Simulation summary

rev-vdW-DF2 gives the reaction Ni(dmap)2* → Ni(CH3N(CH3)CHCH(CH3)O)(dmap)* + H* on Ni/Si-terminated NiSi(111) precovered with 2.6 N(CH3)2 per nm² (1.54 nm² cell, dmap: 1-dimethylamino-2-propoxide) (remark: the layer rearranges into a higher form than its reference, and a lower one may exist) a length of the breaking C-H bond in the transition state of 2.05 angstrom, a magnitude of the TS imaginary frequency with the slab atoms held fixed of 532 cm-1, a Bader charge on the adsorbate in the transition state (net) of -2.13 e and an E_ZPE(TS) − E_ZPE(IS) of -0.22 eV. rev-vdW-DF2 gives the reaction Ru(dmpd)2* → Ru(CH3C(CH)CHC(CH2)CH3)(dmpd)* + H* on Ru(10-15) precovered with 11.8 H per nm² (1.69 nm² cell, dmpd: 2,4-dimethylpentadienyl) a length of the breaking C-H bond in the transition state of 1.40 angstrom, a magnitude of the TS imaginary frequency with the slab atoms held fixed of 360 cm-1, a Bader charge on the adsorbate in the transition state (net) of -0.53 e and an E_ZPE(TS) − E_ZPE(IS) of -0.07 eV. rev-vdW-DF2 gives *CC(O)CCHO → *CC(O)CCO + *H over Ir(100) a length of the breaking C-H bond in the transition state of 1.42 angstrom, a magnitude of the TS imaginary frequency with the slab atoms held fixed of 581 cm-1, a Bader charge on the adsorbate in the transition state (net) of -0.89 e and an E_ZPE(TS) − E_ZPE(IS) of -0.18 eV. rev-vdW-DF2 gives Rh(CH2CHCH2)(CO)2* → Rh(CH2CHCH)(CO)2* + H* on Rh(111) precovered with 7.9 O/nm² (supercell area of 1.01 nm²) (remark: the barrier may be too high, as the path starts above the reactants' lowest state; the layer rearranges into a higher form than its reference, and a lower one may exist; the search may have missed a lower arrangement of the layer) a length of the breaking C-H bond in the transition state of 1.68 angstrom, a magnitude of the TS imaginary frequency with the slab atoms held fixed of 643 cm-1, a Bader charge on the adsorbate in the transition state (net) of 0.12 e and an E_ZPE(TS) − E_ZPE(IS) of -0.15 eV.